Simulation summary

* clean W(110) surface, tris(dimethylamino)silane adsorbed on a full inhibitor layer of aniline (bound by aniline → C6H6N* + ½ H2; 2.7 per nm²), 1.48 nm² cell, gas at 10 Pa: transition-state theory on rev-vdW-DF2//r2SCAN+rVV10 (remark: not checked against measurements; with estimated vibrations) log10 θ_eq of the intact molecule at 250 °C, neglecting reactions -8.1
* TiN(111) with a full O overlayer on the next-layer N sites, a third of it H-terminated, carrying O-MoO₂Br* from MoO₂Br₂ + O-H* → O-MoO₂Br* + HBr, H2 adsorbed, 0.93 nm² cell, gas at 10 Pa: transition-state theory on r2SCAN+rVV10 (remark: not checked against measurements; the reference surface relaxed to a lower form) log10 θ_eq of the intact molecule at 250 °C, neglecting reactions -7.0
* amorphous SiO₂ surface with an OH density of 4.1 nm⁻², H2 adsorbed on a full inhibitor layer of octylphosphonic acid (bound by OctPO3H2 + OH* → PC8H18O3* + H2O; 4.1 per nm²), 1.45 nm² cell, gas at 10 Pa: transition-state theory on optB88-vdW//r2SCAN+rVV10 (remark: r2SCAN+rVV10 missed its lab check on layers' densities and losses; one patch of a glass that a learned potential made; the reference surface relaxed to a lower form; the slab has a lower form) log10 θ_eq of the intact molecule at 250 °C, neglecting reactions -8.2
* 0.50 ML O/Mo(110) in the (2×1) phase (3-fold hollow sites), bis(cyclopentadienyl)ruthenium adsorbed, 1.12 nm² cell, gas at 10 Pa: transition-state theory on r2SCAN+rVV10 (remark: not checked against measurements) log10 θ_eq of the intact molecule at 250 °C, neglecting reactions -5.0
* clean Ru(0001) surface, RuO4 adsorbed on a full inhibitor layer of butanoic acid (bound by nPrCOOH → C4H7O2* + ½ H2; 6.3 per nm²), less one molecule per cell,, 1.57 nm² cell, gas at 10 Pa: transition-state theory on rev-vdW-DF2//r2SCAN+rVV10 (remark: not checked against measurements; it binds more strongly between the inhibitors; the adsorbed precursor is ionized, so this holds only at about one per cell; with estimated vibrations) log10 θ_eq of the intact molecule at 250 °C, neglecting reactions -4.5
* amorphous HfO₂ surface with an OH density of 6.7 nm⁻², HfCl4 adsorbed on a full inhibitor layer of pinacolborane (bound by HBpin + H* → BC6H12O2* + H2; 3.3 per nm²), 1.19 nm² cell, gas at 10 Pa: transition-state theory on r2SCAN+rVV10 (remark: not checked against measurements; one patch of a glass that a learned potential made; with estimated vibrations) log10 θ_eq of the intact molecule at 250 °C, neglecting reactions -9.3
* β-Si₃N₄(0001) functionalized with Si-H (6.0 nm⁻²) and NH (6.0 nm⁻²), tricarbonyl(2,3-dimethylbutadiene)ruthenium adsorbed, 1.50 nm² cell, gas at 10 Pa: transition-state theory on rev-vdW-DF2//r2SCAN+rVV10 (remark: not checked against measurements) log10 θ_eq of the intact molecule at 250 °C, neglecting reactions -9.8
* amorphous Al2O3 with 7.2 OH per nm², MoO2Cl2 adsorbed on a full inhibitor layer of butylsilane (bound by SiH3(nBu) + H* → SiC4H11* + H2; 2.7 per nm²), less one molecule per cell,, 1.11 nm² cell, gas at 10 Pa: transition-state theory on HSE06-D3(BJ)//r2SCAN+rVV10 (remark: not checked against measurements; one patch of a glass that a learned potential made; the slab has a lower form; with estimated vibrations) log10 θ_eq of the intact molecule at 400 °C, neglecting reactions -7.2